Computed values

At the r²SCAN level, the (010) surface plane of triclinic intermetallic Pt7Cu4 (P-1, #2) (4.6 Å thick) shows an electronic density of states near the Fermi level (within about 0.2 eV) of 1.131 states/eV per atom.
At the HSEsol level, the (11-20) surface plane of rhombohedral yttrium rhodium aluminum germanide (YRhAl4Ge2) (R-3m, #166) (10.2 Å thick) (remark: doubtful) shows an electronic density of states near the Fermi level (within about 0.2 eV) of 0.261 states/eV per atom.
At the r²SCAN level, the (001) surface plane of rock-salt dysprosium monoselenide (11.5 Å thick) shows an electronic density of states near the Fermi level (within about 0.2 eV) of 2.196 states/eV per atom, a spin polarisation near the Fermi level of -88.63 % and a highest spin magnetic moment among all atomic sites of 4.453 Bohr magnetons.
At the r2SCAN+SOC level, the (100) surface plane of orthorhombic Sc3SeS2 (Immm, #71) (7.4 Å thick) shows an electronic density of states near the Fermi level (within about 0.2 eV) of 0.597 states/eV per atom.
According to r²SCAN, the (100) surface of Cu8In (I4/mmm) (11.6 Å film) has an electronic density of states near the Fermi level (within about 0.2 eV) of 0.340 states/eV per atom.
At the HISS level, the (110) surface plane of tetragonal intermetallic Hf5Fe4Cu (P4/mmm, #123) (8.7 Å thick) shows an electronic density of states near the Fermi level (within about 0.2 eV) of 0.395 states/eV per atom and a highest spin magnetic moment among all atomic sites of 2.671 Bohr magnetons.
According to r²SCAN, a (010) film of InAuZrTe3 (about 8 Å thick (on the ordered crystal's own axes), with Ag for the outermost In) has an electronic density of states near the Fermi level (within about 0.2 eV) of 0.245 states/eV per atom.
At the LDA level, tetragonal palladium bismuth selenide (Pd5BiSe2) (I4/mmm, #139) shows an electronic density of states near the Fermi level (within about 0.2 eV) of 0.531 states/eV per atom.
According to HSE06, the (11-20) surface plane of hexagonal V4AuAsN2 (P-6m2, #187) (6.0 Å thick) has an electronic density of states near the Fermi level (within about 0.2 eV) of 0.375 states/eV per atom.
At the PBEsol level, tetragonal intermetallic TiNb2Ru3 (P4/mmm, #123) shows an electronic density of states near the Fermi level (within about 0.2 eV) of 0.957 states/eV per atom, a Hill shear modulus of 79.67 GPa, a Young's modulus (Voigt–Reuss–Hill average) of 216.0 GPa, an elastic stiffness constant C11 of 366.4 GPa, an elastic stiffness constant C12 of 182.5 GPa and an elastic stiffness constant C13 of 201.1 GPa.
At the HSE06 level, the (100) surface plane of tetragonal barium palladium phosphide (BaPd2P4) (I4/mmm, #139) (10.2 Å thick) shows an electronic density of states near the Fermi level (within about 0.2 eV) of 0.120 states/eV per atom.
At the HISS level, the (11-20) surface plane of trigonal lanthanum gold arsenide (LaAuAs) (P3m1, #156) (11.0 Å thick) shows an electronic density of states near the Fermi level (within about 0.2 eV) of 0.175 states/eV per atom.
According to HSE06, a film, in (110) orientation, of intermetallic PtAg3Zn4 (around 8 angstroms thick, outermost silver swapped out for gold) (remark: doubtful) has an electronic density of states near the Fermi level (within about 0.2 eV) of 0.259 states/eV per atom.
According to PBEsol, the (110) surface of Ti2Ag3 (P4/nmm) (9.4 Å film) has an electronic density of states near the Fermi level (within about 0.2 eV) of 0.799 states/eV per atom, a spin polarisation near the Fermi level of 12.38 % and a highest spin magnetic moment among all atomic sites of 0.800 Bohr magnetons.
According to LDA, the (10-10) surface of TaReSi (P-62m) (17.8 Å film) has an electronic density of states near the Fermi level (within about 0.2 eV) of 0.494 states/eV per atom.
At the r²SCAN level, tetragonal ordered Cd0.8Hg0.2O (I4/m, #87) shows an electronic density of states near the Fermi level (within about 0.2 eV) of 0.139 states/eV per atom.